Task: estimate the PBEsol result for a Cl-on-O substitution (site 3 of 6) in Ca7CuO12Pt2 in C2 (site fraction 1/24).
Answer: total magnetic moment per cell 1 Bohr magnetons and largest local spin magnetic moment μ_spin 0.535 Bohr magnetons